First-principles data

Crystal & Space group & System & Theory & Remark & Result \\
\hline
BAs (F-43m) at a substitutional Zn doping level of 5.7×10²⁰ cm⁻³ (B-site dopant fraction x = 1.56%) & - & periodic array of neutral dopants, at the undoped r2SCAN lattice, no spin-orbit coupling & LAK on r2SCAN geometries & the same calculation in HSE06 missed its lab check & calculated Δ(E_C − E_V) on doping for the host-like band edges -0.155 eV \\
cubic Si & Fd-3m & As interstitial at the perfect 60° dislocation, Burgers vector 1/2⟨110⟩, line along ⟨110⟩, glide plane (111), core structure: glide set, with a 5/7 ring and its core atoms paired along the line, one defect per 15.4 Å of line & HSE06 on r2SCAN geometries & not checked against measurements & thermodynamically stable defect charge state at the core, midgap Fermi level 0.00 e; equilibrium charge state q in the bulk for E_F = E_VBM + E_g/2 0.00 e; (+1/0) transition level above the bulk valence band maximum for the defect at the dislocation core 0.54 eV; (+3/0) transition level above the bulk valence band maximum for the defect in bulk material 0.36 eV; (0/-1) transition level above the bulk valence band maximum for the defect in bulk material 0.81 eV \\
amorphous Al₂O₃ film with W(110) top and bottom electrodes and 6.2 × 10¹⁴ cm⁻² of extra oxygen & - & H on O's site (1.5 Å into the amorphous Al2O3 from the electrode's outer plane; nearest its centre are H at 0.0 Å, W at 1.8 Å and Al at 1.8 Å) in a stack & PBEsol on r2SCAN geometries & atoms' shifts narrowly missed their lab check; one small model of the interface; the stack has a lower, rebuilt form; includes a wider rearrangement of the stack; atoms move off their sites & defect-induced ΔE_B(W 4f) (initial state, averaged over 2 atoms 3.4 Å from the defect center) 0.14 eV; initial-state Al 2p XPS shift produced by the defect at a single atomic site 3.4 Å from its center 0.22 eV \\
La on Si's site near the interface of nitrided SiO2 on the polar faces of 4H-SiC & - & 2.9 Å into the 4H-SiC from interface 1, the Si face, (0001), of 4H-SiC against nitrided SiO2 & TASK & one site in one model; one charge is only metastable & (+2/0) charge transition level above the VBM of 4H-SiC -0.19 eV; (+1/0) charge transition level above the VBM of 4H-SiC -0.60 eV \\